rutile SnO2 (P42/mnm), Ir on Sn's site, net spin 2 μB at charge +1 and 1 μB at charge 0 by r2SCAN (remark: such energies were too low in their lab check) → vertical optical transition energy for electron ionization at q = 0 1.26 eV, vertical transition energy for radiative hole capture, initial charge state 0 0.52 eV, vertical excitation energy from the VBM to the defect level, initial charge state +1 1.74 eV
the reaction SiH3Cl* → SiH2Cl* + H* on Si-terminated tetragonal MoSi2(112) precovered with 5.6 I per nm², 1.24 nm² cell by rev-vdW-DF2 (remark: this method missed its lab check on clean surfaces' barriers; the surface itself rearranges; the layer rearranges into a higher form than its reference, and a lower one may exist; an adsorbed state may be short-lived; the search may have missed a lower arrangement of the layer) → reverse activation barrier from the separately adsorbed products 1.15 eV
Si-Si bond-breaking attack of OH⁻(aq) on the SiH₂(SiH₃)-SiH₃ cluster model of silicon, 6 extra explicit H2O, [etchant] = 1 M, associative pathway by r²SCAN-D4/SMD//B3LYP-D4 (remark: this method missed its lab check; the change with temperature is unreliable) → log10 of the Eyring rate constant per bond (s⁻¹) at 80 °C and 1 M etchant 2.3
Be-doped zinc-blende Zn₀.₆₇Mg₀.₃₃O (4.17% of cations replaced), unstressed, disorder represented by a single Zn₃₀Mg₁₆Be₂O₄₈ quasirandom cell by r²SCAN+rVV10 (remark: not checked against measurements) → lattice constant a 4.508 angstrom
reaction Rh(C2H4)2(acac)* → Rh(C2H4)(acac)* + C2H4* on Rh(111) precovered with 10.2 H per nm², 1.57 nm² cell, acac: acetylacetonate by harmonic transition-state theory on r²SCAN+rVV10//rev-vdW-DF2 (remark: the same calculation in rev-vdW-DF2 missed its lab check on clean surfaces' barriers; DFT didn't follow the whole path; the slab's lower magnetic state isn't used; may be too fast, as any rise to the separated fragments isn't counted) → log₁₀ of the forward rate constant kf (s⁻¹) at 200 °C 7.7, log₁₀ of the forward rate constant kf (s⁻¹) at 300 °C 8.9, log₁₀ of the forward rate constant kf (s⁻¹) at 400 °C 9.7, base-10 logarithm of the reaction probability per incident gas molecule at 300 °C, if not blocked by the layer 0.0
amorphous In-Zn oxide (In:Zn = 2:1), In atom (bonded to 5 O at 2.09 to 2.25 Å), defect-free, quenched sample 8 by r2SCAN (remark: such values missed their lab check, which had only other elements; a learned potential made the glass; the sign means little, as η is near 1) → indium-115 quadrupolar coupling C_Q -219 MHz, electric field gradient asymmetry parameter 0.96
hydroxylated monoclinic HfO2(001), with 7.6 bridging OH per nm², ordered monolayer of the silanetriol C10H7F17O3Si (O-H* + R-Si(OH)3 → O-Si(OH)2R* + H2O, R = 1H,1H,2H,2H-perfluorodecyl) by rev-vdW-DF2 (remark: this kind of calculation missed its lab check; the silanes aren't cross-linked) → packing density with the lower energy per molecule (2.53 vs. 3.79) 3.79 molecules/nm²
bare Nb(110), ordered monolayer of the thiol C18H38S (R-SH → RS* + ½ H2, R = octadecyl), 3.72 molecules per nm², 2 per cell by BEEF-vdW on rev-vdW-DF2 geometries (remark: not checked against measurements) → reaction energy per molecule relative to the uncoated surface and gas-phase molecules (negative = favorable) -3.70 eV, WF of the uncoated surface 4.68 eV
RuCl₄ adsorbed on Si-precovered Ru(0001) with 11.8 Si atoms per nm², in-plane cell area 1.02 nm² by optB88-vdW//rev-vdW-DF2 (remark: the same calculation in rev-vdW-DF2 missed its lab check on clean surfaces; it may split as it lands; the layer has a lower arrangement that the search missed) → adsorption energy E_ads (negative = bound) -5.25 eV, E_ads − E_ads(clean surface), positive if weaker 0.79 eV
amorphous Y2Si2O7, one Kr atom, at one cell's bottleneck, in a ring of 2 Y, 3 Si and 5 O atoms, centred 1.69 Å from the nearest atom of the undisturbed glass, closest contact Kr to O 2.53 Å by r²SCAN+rVV10 (remark: not checked against measurements; a learned potential made the glass; bonds of the glass change) → permeation barrier (highest point on the lowest-barrier path through the glass, relative to the free gas) 3.79 eV, percolation barrier for diffusion through the glass, measured from the deepest site 3.05 eV, permeation-barrier zero-point correction ΔE_ZPE 0.02 eV
2H-tungsten(IV) selenide (#194), O–vacancy defect pair (O_{Se}–V_{W}), 2H polytype, at the measured lattice, charge -1, Cs symmetry, atom: the defect's O, with 2 W as neighbours by r2SCAN (remark: the ground state's spin is unsure) → ∠(W–O–W) 99 deg
bare GaN(10-10), F atom (bonded to Mo; F-Mo 1.85 Å) of intact adsorbed MoF6, coverage 1.01 per nm² by r²SCAN ΔSCF on r²SCAN+rVV10 geometries (remark: not checked against measurements) → initial-state component of the F 1s binding energy shift with respect to F bound to Mo in gaseous MoF₆ -1.93 eV
β-gallia, Fe–S defect pair (Fe_{Ga}–S_{O}), charge 0, spin 5/2, on the O site with 3 Ga at a mean 1.91 Å and the Ga site with 6 O at a mean 2.00 Å, about C1 symmetry, nucleus: S with 2 Ga at 2.18 to 2.28 Å and 1 Fe at 2.31 Å, part of the defect, 2.31 Å from the atom with the most spin by r²SCAN on HSE06 geometries (remark: the isotropic part lacks core polarization) → ³³S Fermi contact hyperfine coupling 7.91 MHz, ³³S anisotropic hf interaction constant b (A_parallel = a_iso + 2b) 2.57 MHz
diamond (carbon), Al–Si defect pair (Al_{C}–Si_{C}), most stable configuration of each charge state by HSE06 (remark: the pair may not be bound) → thermodynamic transition level ε(0/-1) relative to the valence band maximum at a hydrostatic volumetric strain of -1.5% 3.194 eV, thermodynamic transition level ε(0/-1) relative to the valence band maximum at a hydrostatic volumetric strain of +1.5% 3.045 eV, charge transition level ε(0/-1) relative to the VBM at -2% biaxial strain in the (001) plane, most favorable defect orientation 3.171 eV, charge transition level ε(0/-1) relative to the VBM at +2% biaxial strain in the (001) plane, most favorable defect orientation 2.717 eV, ε(0/-1) − E_VBM for the lowest-energy orientation under [110] uniaxial stress at -1% strain 3.195 eV, ε(0/-1) − E_VBM for the lowest-energy orientation under [110] uniaxial stress at +1% strain 3.091 eV
MnCl₂(101̄4) surface, reaction Mn* + 2 Cl* + H2(g) → Mn vacancy + MnHCl(g) + HCl(g) at a top Mn atom (originally bonded to 5 Cl), surface area of 1.58 nm² per cell by RPBE//r²SCAN+rVV10 (remark: r2SCAN+rVV10 missed its lab check on which materials etch) → overall reaction energy, normalised to the number of atoms removed 2.71 eV
cubic yttrium(III) oxide, Ca at the Y position (Ca_{Y}), 6-coordinate Y site, mean Y–O bond length 2.28 Å, spin-only moments 1 μB (charge 0) and 0 μB (charge -1) by DD-r²SCAN (remark: the same atoms are lower as another defect) → ε(0/−) − Ev 1.35 eV, Ec − ε(0/−) 5.47 eV